1. CaNi2Zn3(0001) in P6/mmm, treated as non-magnetic: DFT (r2SCAN) surface formation energy 1.4 J/m^2
2. MgHgZn2O4(110) in I-42m: DFT (r2SCAN) surface formation energy 0.9 J/m^2